Computed values

With r2SCAN with hybrid band edges, we obtain for amorphous B0.6Si0.4O1.24N0.31 on 4H-SiC (remark: a learned potential made the glass) an Ev(4H-SiC) - Ev(B₀.₆Si₀.₄O₁.₂₄N₀.₃₁) of 1.829 eV.
Calculations on crystalline HfAlC2 on amorphous HfO2 with 2 O/nm² between them with r2SCAN with HSE06 band edges (remark: a learned potential made the glass; doubtful) yield a hole Schottky barrier of 4.454 eV.
With r2SCAN with hybrid band edges, we obtain for amorphous Si₀.₆Nb₀.₄O₂.₂/GaN (remark: a learned potential made the glass) an Ev(GaN) - Ev(Si₀.₆Nb₀.₄O₂.₂) of 1.855 eV.
With r2SCAN with HSE06 band edges, we obtain for crystalline IrRu on top of amorphous Al₂O₃, with 7 O/nm² at the interface (remark: a learned potential made the glass; doubtful) a hole Schottky barrier of 2.257 eV.
Calculations on crystalline Ta₃MoN₄ on top of amorphous HfO₂, with 2 O/nm² at the interface with r2SCAN with HSE06 band edges (remark: a learned potential made the glass; doubtful) yield a hole Schottky barrier of 3.88 eV.
With r2SCAN with hybrid band edges, we obtain for amorphous Al₀.₇Si₀.₃O₀.₆₆N₀.₆₆/GaN (remark: a learned potential made the glass) an Ev(GaN) - Ev(Al₀.₇Si₀.₃O₀.₆₆N₀.₆₆) of 0.245 eV.
Calculations on amorphous Ge₀.₅Ta₀.₅O₁.₉₃N₀.₂₁/GaN with r2SCAN with hybrid band edges (remark: a learned potential made the glass) yield an Ev(GaN) - Ev(Ge₀.₅Ta₀.₅O₁.₉₃N₀.₂₁) of 0.937 eV.
Calculations on the Ag (100)/single-layer Bi₂Se₃ contact with r2SCAN+rVV10 with HSE06 band edges (remark: this method failed a lab check: a barrier's change between two contacts, against spectra) yield a hole Schottky barrier of 1.841 eV.
Calculations on crystalline HfTiC₂ on top of amorphous HfSiO₄, with 2 O/nm² at the interface with r2SCAN with HSE06 band edges (remark: a learned potential made the glass; doubtful) yield a hole Schottky barrier of 4.885 eV.
With r2SCAN with hybrid band edges, we obtain for amorphous Al₀.₆Si₀.₄O₁.₂₄N₀.₃₁/GaN (remark: a learned potential made the glass) an Ev(GaN) - Ev(Al₀.₆Si₀.₄O₁.₂₄N₀.₃₁) of 0.547 eV.
With r2SCAN with hybrid band edges, we obtain for amorphous PrN₀.₁₄O₁.₂₉/4H-SiC (remark: a learned potential made the glass; 4f levels left out) an Ev(4H-SiC) - Ev(Pr₁O₁.₂₉N₀.₁₄) of 0.876 eV.
Calculations on crystalline W₃NbC₄ on top of amorphous HfO₂, with 2 O/nm² at the interface with r2SCAN with HSE06 band edges (remark: a learned potential made the glass; doubtful) yield a hole Schottky barrier of 3.081 eV.